{"formula": "Cu2Nd4O7", "sg": "C2/m", "xc": "r2SCAN shifted to the HSE06 gap", "refractive index n at 589 nm for polarisation normal to (100)": 2.14, "index of refraction for c-polarized light (589 nm)": 2.23, "nb(589 nm)": 2.24}
{"formula": "PtPdRhNi", "sg": "I-4m2", "xc": "r2SCAN meta-GGA", "real part of the dielectric constant at a wavelength of 633 nm": -21, "Im(ε) at 633 nm": 30}
{"formula": "In3ThCl7", "sg": "Cm", "xc": "r2SCAN+rVV10", "Bader volume averaged over In sites [Å^3]": 31.0, "Bader volume averaged over Th sites [Å^3]": 19.9, "Bader volume averaged over Cl sites [Å^3]": 32.3}
{"formula": "MnBaO2I", "sg": "Cmcm", "xc": "r2SCAN+U+rVV10", "magnetic moment per atom [μ_B/atom]": 0.00}
{"formula": "MnTl2RbBr6", "sg": "P1", "xc": "r2SCAN+U+rVV10", "electron effective mass m* [m0]": 2.40}
{"formula": "Ru4YP3", "sg": "P4/mmm", "xc": "r2SCAN meta-GGA", "calculated band gap [eV]": 0.00}
{"formula": "CdLaNaCl6", "sg": "P-31c", "xc": "r2SCAN+rVV10", "Bader volume averaged over Na sites [Å^3]": 9.5, "Bader volume averaged over La sites [Å^3]": 20.8, "Bader volume averaged over Cd sites [Å^3]": 15.7, "Bader volume averaged over Cl sites [Å^3]": 33.3}
{"formula": "Tl6SeS2", "sg": "P31m", "xc": "r2SCAN+rVV10", "energy above the convex hull [meV/atom]": 0.0, "E_coh [eV/atom]": 2.98, "crystallographic density Dx [g/cm^3]": 8.58, "DFT+SOC formation energy [eV/atom]": -0.355}
{"formula": "Rh9Y4Si5", "sg": "R-3m", "xc": "r2SCAN meta-GGA", "reflectivity at 450 nm [%]": 49, "reflectivity at 550 nm [%]": 64, "reflectivity at 633 nm [%]": 63, "reflectivity at 650 nm [%]": 63}
{"formula": "B33 PtHf", "xc": "r2SCAN meta-GGA", "first-neighbor distance r(Hf–Pt) [Å]": 2.74}
{"formula": "U3YK4S8", "sg": "R-3m", "xc": "r2SCAN+rVV10", "Bader volume averaged over K sites [Å^3]": 20.8, "Bader volume averaged over Y sites [Å^3]": 14.9, "Bader volume averaged over U sites [Å^3]": 21.6, "Bader volume averaged over S sites [Å^3]": 32.6}
{"formula": "ZnRh3C", "sg": "Pm-3m", "xc": "r2SCAN meta-GGA", "bare intraband plasma frequency ħω_p [eV]": 4.15, "lowest-energy plasmon [eV]": 14.40, "quasi-static Q_LSPR (−ε1/ε2) at 633 nm": 0.11, "fraction of incident sunlight absorbed by an opaque specimen [%]": 43, "daylight transmittance of a 10 nm film [%]": 20, "mean ε2 over 800–2500 nm (interband only, no Drude term)": 24}
{"formula": "C18H6Ag2N14", "sg": "P2_1/c", "xc": "r2SCAN + spin-orbit coupling", "SOC-corrected r2SCAN band gap [eV]": 0.93}
{"formula": "In6GaSn2", "sg": "C2/m", "xc": "r2SCAN meta-GGA", "cell volume per atom [A^3/atom]": 26.0}
{"formula": "In2Cu2PdFeZr2", "sg": "P-4m2", "xc": "r2SCAN meta-GGA", "first-neighbor distance r(Cu–In) [Å]": 2.76, "first-neighbor distance r(Fe–In) [Å]": 2.76, "first-neighbor distance r(Zr–Cu) [Å]": 2.78, "first-neighbor distance r(Zr–Fe) [Å]": 2.78, "first-neighbor distance r(Zr–Pd) [Å]": 2.80}
{"formula": "Ga4PtPdSr2", "sg": "Amm2", "xc": "r2SCAN meta-GGA", "cell volume per atom [A^3/atom]": 21.7}